Formula	Case	Method	Remark	Result
tetragonal polymorph of HfO2 (P42/nmc) with 12.5% of its cations replaced by Al, one cation plane normal to the polar phase's b axis being filled before the adjacent one is started, and 3.12% of its O sites left vacant to balance the charge	fully relaxed Hf28Al4O62 supercell	DFT-PBEsol	the same calculation in r2SCAN+rVV10 missed its lab check; the tetragonal cell is distorted, and is tetragonal only on average	mean strain-clamped static permittivity, electronic plus ionic 33.9; lowest eigenvalue of the clamped static dielectric tensor 25.3; intermediate principal value of the clamped static dielectric tensor 35.9; largest principal static relative permittivity ε^S 40.4
Ti-doped m-Hf0.5Zr0.5O2 (P21/c), 6.25 cat% Ti	+2% biaxial strain relative to the polar phase's (001) plane, lowest-energy orientation for this phase, one Hf15Zr15Ti2O64 SQS cell	DFT-r2SCAN	not checked against measurements	mean strain-clamped static permittivity, electronic plus ionic 20.3; static relative permittivity perpendicular to the film, strain fixed, long and twofold axes in-plane 23.6; ⟨ε∞⟩ 4.80; lowest eigenvalue of the clamped static dielectric tensor 16.5; intermediate principal value of the clamped static dielectric tensor 20.6; largest principal static relative permittivity ε^S 23.8